Calculations on monoclinic Pb4AsSbBr2 in P2/m, no. 10 with DFT-PBEsol yield a formation energy per atom of -0.40 eV atom⁻¹. Calculations on monoclinic NbW6 in C2/m, no. 12 with MACE-MPA-0 (machine-learned potential) yield a modulus of rigidity (Hill average) of 138.2 GPa, a VRH Young's modulus of 365.9 GPa, an isotropic Poisson ratio (VRH) of 0.324, an aggregate compressional wave velocity V_P of 5.523 km s⁻¹, a shear sound speed (polycrystalline) of 2.818 km s⁻¹ and a Debye temperature (elastic) of 370.7 K.